DFT results

rhombohedral Fe<sub>2</sub>HfTiO<sub>6</sub> (iron hafnium titanium oxide) (No. 146), under an applied pressure of 3 GPa by LDA => magnetic moment per atom 0.0 μB/atom
marcasite FeS<sub>2</sub>, (001) in-plane biaxial strain of +1% by PBE => largest S–ligand distance in the first coordination shell 2.284 Å, ε<sub>⊥</sub> (normal to the (001) plane) -0.488 %
InY3Al2N6 (P3m1) by HSE06 => computed direct gap E<sub>g</sub>,dir 2.202 eV
BaNi2GeAs (C2/m), +2% uniaxial strain along [010] by SevenNet-0 (machine-learned potential) => strain energy 1.781 meV/atom, uniaxial stress (+ tensile, − compressive) 1.457 GPa
Na3LiI4 (P-43m) by PBEsol => computed direct gap E<sub>g</sub>,dir 3.734 eV
orthorhombic Pd<sub>2</sub>GeIn (No. 21) by r2SCAN => lattice constant a 3.036 Å, b-axis lattice constant 8.589 Å, c-axis lattice parameter 5.348 Å, volumetric mass density 9.532 g/cm^3, ⟨d<sub>NN</sub>⟩ 2.617 Å, shortest Pd nearest-neighbour distance 2.591 Å
tetragonal Ir-Co compound IrCo<sub>2</sub> (No. 140) by PBEsol => spin polarization P close to the Fermi level -36.52 %, maximum local spin moment 1.605 μB
monoclinic Sc<sub>2</sub>GaN<sub>3</sub> (scandium gallium nitride) (No. 6) by PET-MAD-S 1.6 (machine-learned potential) => formation energy from the elements -1.4 eV per atom